Computed values

Task: estimate the r2SCAN result for Cu3SnS5 [R3m].
Answer: net magnetic moment μ 0.00 μB/atom

Q: What does r2SCAN+U give for FeBiSr2O6 [R32, #155]?
A: The highest magnetic moment on any atom is 3.90 Bohr magnetons, the magnetic polarization J is 0.00 T and the energy advantage of parallel spin alignment over the best alternative arrangement is -176 meV per magnetic atom.

Task: estimate the r2SCAN result for Pd6Sn2As [P-62m].
Answer: incompressibility 146 GPa

Q: What does HSEsol give for LuCsSiS4 [C2/m, #12]?
A: The theoretical VBM–CBM gap is 3.47 eV.

Q: What does rev-vdW-DF2 give for alpha-titanium nitride bromide?
A: The theoretical offset of the lowest direct gap above the band gap E_g in a free-standing single layer is 0.00 eV, the IP of the freestanding monolayer is 6.43 eV, the ΔE_vac across an isolated layer is 0.00 eV, the theoretical band gap shift of the free-standing single layer relative to the bulk is 0.00 eV and the 2D magnetization M_2D of a freestanding layer is 0 μB per nm².

Task: estimate the r2SCAN result for AlNiCe [P-62m, #189].
Answer: formation energy per atom -0.55 eV atom⁻¹

Q: What does r2SCAN+D4 give for PtIBr [P21/c, #14]?
A: The formation energy per atom is -0.23 eV atom⁻¹.

Task: estimate the r2SCAN result for Al2Pt2Ce [P4/nmm, #129].
Answer: crystal density 10.20 g/cm³, energy above the convex hull of competing phases -25 meV per atom, cohesive energy 5.68 eV atom⁻¹ and N(E_F) 0.78 per eV per atom

Q: What does PBEsol+DMFT at 600 K give for OsCr3O8 [Pmmm, #47] (double counting: following, kelvin: 600)?
A: The relative DMFT spectral weight of the magnetic ions at the poorer gap edge (taken as 0 for no gap or a gap set by a wide band) is 0.0 % and the average long-lived magnetic moment of the Cr atoms from DMFT is 2.8 Bohr magnetons.

Task: estimate the r2SCAN+rVV10 result for Li2ZrP2 [P-3m1].
Answer: net magnetic moment μ 0.00 μB/atom

Task: estimate the HSE06 result for Sr6Lu17AuO32 [Pm].
Answer: crystal density 9.03 g/cm³ and energy above the convex hull of competing phases 63 meV per atom

Q: What does PBEsol give for Ti2Te [C2/m]?
A: The formation energy per atom is -0.53 eV atom⁻¹.

Task: estimate the r2SCAN+U result for BaCrF6 [C2/m] (remark: the magnetic order is undecided).
Answer: net magnetic moment μ 0.25 μB/atom

Task: estimate the r2SCAN+U result for K2Co(SeO4)2·2H2O [P-1, #2].
Answer: theoretical VBM–CBM gap 3.68 eV

Q: What does HSE06 give for GaAgI4 [I-4, #82]?
A: The theoretical direct gap E_g^dir is 3.34 eV.

Task: estimate the r2SCAN+D4 result for CHN2Se2 [P21/m, #11].
Answer: net magnetic moment μ 0.00 μB/atom